Simulation summary

hybrid DFT (HSE06) run on zinc-blende GaP, Gaᵢ, charge +2, spin 1/2, about Td symmetry, nucleus: P with 4 Ga at 2.34 to 2.37 Å, 5.96 Å from the atom with the most spin, mean of 12 alike (remark: the isotropic part lacks core polarization) finished: ³¹P Fermi contact hyperfine constant = 7.74 MHz, dipolar ³¹P hyperfine coupling T (A∥ = A_iso + 2T) = 2.88 MHz
rev-vdW-DF2 run on CH3N adsorbed on Si-terminated C49-TiSi2(021) (axes a < c < b) finished: minimum adsorbate–surface N–Si distance = 1.77 Å, minimum adsorbate–surface N–Ti distance = 2.17 Å, C-H bond length of the adsorbed species = 1.10 Å, C-N bond length of the adsorbed species = 1.47 Å
r2SCAN+rVV10//rev-vdW-DF2 run on C₂H₅(a) → CH₃CH(a) + H(a) on the Si-terminated (111) face of CoSi₂ (remark: not checked against measurements) finished: reaction energy for separately adsorbed reactants and products = 0.19 eV
DFT (r2SCAN) run on corundum-type Ga₂O₃, Bᵢ finished: d_min(B–O), q = +3 = 1.39 Å, d_min(B–O), q = +1 = 1.51 Å
scalar-relativistic r2SCAN run on isolated K⁰–Mn⁰ atom pair, head-on impact, CM-frame energies, lowest electronic state obtained (remark: not checked against measurements) finished: r_min(E = 1 eV) = 2.303 Å, r_min(E = 3 eV) = 1.889 Å, r_min(E = 10 eV) = 1.503 Å, r_min(E = 30 eV) = 1.214 Å, r_min(E = 100 eV) = 0.919 Å, r_min(E = 300 eV) = 0.697 Å
PBEsol on rescaled r2SCAN geometries run on WSi₂ (I4/mmm), freestanding 0.59-nm-thick (101)-oriented thin film, 6-atomic-layer slab, both surfaces Si-terminated, unrelaxed spacing of 0.99 Å to the subsurface W layer, T = 300 K, transport along [1-1-1] (remark: not checked against measurements) finished: ballistic conductance normalised to width = 5.67 G₀/nm, specific ballistic conductance Gb/A = 0.740 ×10¹⁵ S/m², (G_bal/A)/(G_bal/A)_bulk = 4.41, CRTA conductivity divided by the bulk value at identical τ = 2.08
HSE06 on r2SCAN geometries run on amorphous In-Ga-Zn oxide (In:Ga:Zn = 3:2:1), Ga atom (bonded to 4 O; 3.36 Å from the defect) at an O vacancy holding one H (charge +1; as H on metal; the missing O was bonded to 2 In and 2 Ga; nearest metals In at 2.0 Å, Ga at 2.3 Å, In at 2.3 Å, Ga at 2.4 Å and In at 2.9 Å) (remark: such values missed their lab check; a learned potential made the glass) finished: C_Q (e²qQ/h) of ⁷¹Ga = 25.6 MHz
TASK run on B on Si's site near the interface of HfO2/SiO2 on Si0.75Ge0.25(001) strained to Si, 3.1 Å below interface 1 on the Si₀.₇₅Ge₀.₂₅ side, top SiO₂/Si₀.₇₅Ge₀.₂₅(001) interface (remark: one site in one model; shallow levels aren't counted) finished: charge state stable throughout the band gap of Si₀.₇₅Ge₀.₂₅ = -1 e